DFT results

At the r2SCAN+U level, MoZnKF6 [Imma] shows an electron density of states mass of 0.60 m_e, an effective density of conduction states at 300 K of 1.2e+19 per cm³, a distance to the next conduction band of its spin of 0.48 eV, a hole mass of 32 m_e, a hole density of states mass of 22 m_e and an effective density of valence states at 300 K of 2.6e+21 per cm³.
At the r²SCAN level, KWSbO6 [Ima2] shows an electron density of states mass of 1.9 m_e, an effective density of conduction states at 300 K of 6.6e+19 per cm³, a distance to the next conduction band of 0.77 eV, a hole mass of 3.3 m_e, a hole density of states mass of 5.2 m_e and an effective density of valence states at 300 K of 3e+20 per cm³.
According to r2SCAN+rVV10, C6H12N2S2 [P2_1/c] has an electron density of states mass of 4.8 m_e, an effective density of conduction states at 300 K of 2.6e+20 per cm³, a distance to the next conduction band of 0.00 eV, a hole mass of 2.2 m_e, a hole density of states mass of 2.1 m_e and an effective density of valence states at 300 K of 7.8e+19 per cm³.
According to r2SCAN+U, UNaCs2Br6 [Fm-3m] has an electron density of states mass of 3.5 m_e, an effective density of conduction states at 300 K of 1.6e+20 per cm³, a distance to the next conduction band of its spin of 0.00 eV, a distance to the conduction bottom of the other spin of 0.13 eV, a hole density of states mass of 19 m_e and an effective density of valence states at 300 K of 2e+21 per cm³.
At the r2SCAN+rVV10 level, NpTm3Tl3S8 [R-3m] shows an electron density of states mass of 7.7 m_e, an effective density of conduction states at 300 K of 5.3e+20 per cm³, a distance to the next conduction band of its spin of 0.03 eV, a hole mass of 0.41 m_e, a hole density of states mass of 0.48 m_e and an effective density of valence states at 300 K of 8.4e+18 per cm³.
According to r²SCAN, Pd2CuNa2O6 [C2/m] has an electron density of states mass of 3.1 m_e, an effective density of conduction states at 300 K of 1.3e+20 per cm³, a distance to the next conduction band of its spin of 0.05 eV, a hole mass of 24 m_e, a hole density of states mass of 17 m_e and an effective density of valence states at 300 K of 1.7e+21 per cm³.
At the r²SCAN level, ZnCaSi2N4 [I-4] shows an electron density of states mass of 0.36 m_e, an effective density of conduction states at 300 K of 5.3e+18 per cm³, a distance to the next conduction band of 0.75 eV, a hole mass of 3.7 m_e, a hole density of states mass of 6.4 m_e and an effective density of valence states at 300 K of 4.1e+20 per cm³.
According to r2SCAN+U, NaLi2CrCl6 [C2/c] has an electron density of states mass of 11 m_e, an effective density of conduction states at 300 K of 8.7e+20 per cm³, a distance to the next conduction band of its spin of 0.14 eV, a hole mass of 5.2 m_e, a hole density of states mass of 8.2 m_e and an effective density of valence states at 300 K of 5.9e+20 per cm³.
At the r²SCAN level, ZrCrAgSe4 [Imma] shows an electron density of states mass of 0.41 m_e, an effective density of conduction states at 300 K of 6.6e+18 per cm³, a distance to the next conduction band of its spin of 0.05 eV, a hole mass of 0.62 m_e, a hole density of states mass of 1.1 m_e and an effective density of valence states at 300 K of 2.7e+19 per cm³.
At the r²SCAN level, BaLaMnH6 [F-43m] shows an electron density of states mass of 1.4 m_e, an effective density of conduction states at 300 K of 4e+19 per cm³, a distance to the next conduction band of 0.30 eV, a hole mass of 4.1 m_e, a hole density of states mass of 8.6 m_e and an effective density of valence states at 300 K of 6.3e+20 per cm³.
At the r²SCAN level, RuRb3F6 [P-1] shows an electron density of states mass of 9.0 m_e, an effective density of conduction states at 300 K of 6.8e+20 per cm³, a distance to the next conduction band of its spin of 1.68 eV, a distance to the conduction bottom of the other spin of 1.54 eV, a hole density of states mass of 25 m_e and an effective density of valence states at 300 K of 3.2e+21 per cm³.
According to r²SCAN, Sr5RaO6 [C2/m] has an electron density of states mass of 0.83 m_e, an effective density of conduction states at 300 K of 1.9e+19 per cm³, a distance to the next conduction band of 0.96 eV, a hole mass of 1.2 m_e, a hole density of states mass of 6.3 m_e and an effective density of valence states at 300 K of 3.9e+20 per cm³.